* Ga vacancy with added 2 H near the interface of Al2O3 on As-terminated In0.5Ga0.5As(001), distance from interface 1 5.4 Å, within In0.5Ga0.5As, upper (001) face ending in As and adjoining Al2O3: DFT-r2SCAN (remark: one site in one model; this method missed its lab check) length of the As-H bond, charge -1 1.521 angstrom, harmonic As-H bond-stretching frequency, q = -1 2066 1/cm, anharmonic ν̃(As–H) stretch, charge state -1 1943 1/cm, harmonic vibrational frequency of the As-D stretch, charge -1 1471 1/cm, anharmonic As-D stretching frequency, charge state -1 1409 1/cm